DFT-HSE06 gives a-(MgO)₀.₇₁₅(Al₂O₃)₀.₂₁₂(TiO₂)₀.₀₇₃ (remark: a learned potential made the glass) a theoretical gap with tail states of 4.66 eV.
DFT-HSE06 gives a-(SiO₂)₀.₆(MgO)₀.₂₈₉(Al₂O₃)₀.₁₁₁ (remark: a learned potential made the glass) a theoretical gap with tail states of 5.54 eV.